DFT results

Q: What does HSE06@PBE give for β-platinum(II) iodide(110) (film 10.3 angstroms in thickness)?
A: The electron affinity (EA) is 4.7 eV.

Q: What does PBE give for In substituting for Si in NiSi2 (Fm-3m) (1 in 16)?
A: The energy of substitution is 1.1 eV.

Task: estimate the PBE result for the (100) surface of ZrO2 (P42/nmc) (5.4 Å film).
Answer: ionization potential 5.0 eV

Task: estimate the PBEsol result for ScGa2Al3N6 (C2/m).
Answer: εs 33

Q: What does PBE give for a substitutional P impurity at the C site (P_C) (next to 3 Nb and 1 Si) in NbSiC2 (#160) (substituted fraction x = 1/14)?
A: The density of states N(E) averaged over approximately EF ± 0.4 eV is 0.414 states/eV per atom.

Q: What does PBEsol give for the (010) surface of LiAsSe2 (Cc) (5.4 Å film)?
A: The electron affinity (EA) is 4.4 eV.

Task: estimate the PBE result for neutral H in an interstitial position (H_i) in NaLiC2 (#5) (supercell size: 24 atoms).
Answer: greatest distance moved by any host atom 0.386 Å

Q: What does PBE give for a freestanding sheet of InGaSe2?
A: The electron affinity (EA) is 4.4 eV.